Computed values

DFT-r2SCAN predicts that a Ga atom (neighbours O at 1.80, 1.83 and 1.84 Å; nearest metal Ga at 2.51 Å; 4.83 Å from the defect) with the most spin in its sphere at an O vacancy holding one H (charge 0; as H on metal; the missing O was bonded to 3 Ga; nearest metals Ga at 1.7 Å, Ga at 1.8 Å, Ga at 2.4 Å, Ga at 3.4 Å and Ga at 3.7 Å) in amorphous Ga-Zn-O with Ga:Zn = 5:1 (remark: not checked against measurements; a learned potential made the glass; this method's Ga and In couplings were 30 to 70% too small in two measured radicals; the isotropic part lacks core polarization; this form is never the stable one in HSE06) has a ⁶⁹Ga isotropic hyperfine coupling constant of 1101 MHz, a smallest-magnitude principal value of the ⁶⁹Ga hyperfine tensor of 1024 MHz, a ⁶⁹Ga HFC tensor principal value of intermediate magnitude of 1026 MHz and a largest-magnitude principal value of the ⁶⁹Ga hyperfine tensor of 1254 MHz.